Rh6CoCuGa8 (I4/mmm) by BEEF-vdW (remark: doubtful: it includes the strain energy of another functional's geometry) -> enthalpy of mixing ΔH_mix from the P4/mmm end members Rh₃CoGa₄ and Rh₃CuGa₄ 10.55 meV/atom